DFT results

Compound	Symmetry	Case	Theory	Remark	Result
Sc3Zn4Si2	P31m	Ge substituting for Si, 1 in 6	DFT-HSE06	-	D(E) averaged from about 0.4 eV below to about 0.4 eV above EF 0.294 states/eV per atom
CaPtGe	Imm2	Al substituting for Pt, 1 in 8	DFT-PBEsol	-	D(E) averaged from about 0.4 eV below to about 0.4 eV above EF 0.316 states/eV per atom
ZrTi2C3	I4/mmm, #139	(110)-oriented surface, film 6.7 angstroms in thickness	DFT (LDA)	doubtful: it includes the strain energy of another functional's geometry	surface energy per unit area 1.96 J/m^2
Nb2AuC	P63/mmc, #194	substitutional boron impurity at the carbon site (B_C), 1/8 substitution	DFT-r2SCAN	-	D(E) averaged from about 0.4 eV below to about 0.4 eV above EF 0.531 states/eV per atom
RbSbTe2	R3m, #160	(11-20)-oriented surface, film 8.9 angstroms in thickness	DFT-r2SCAN	-	ionization energy 4.19 eV
Ti4CP2N	P-3m1, #164	-	mBEEF	-	D(E) averaged from about 0.4 eV below to about 0.4 eV above EF 0.401 states/eV per atom
Co2CuAl3	P4/mmm, #123	(101)-oriented surface, film 5.4 angstroms in thickness	DFT-PBEsol	-	total magnetic moment per atom 0.16 μB per atom
Th3P4-type Pa3As4	-	substitutional phosphorus impurity at the arsenic site (P_As), 1/16 substitution	r²SCAN+D4+SOC	-	D(E) averaged from about 0.4 eV below to about 0.4 eV above EF 1.765 states/eV per atom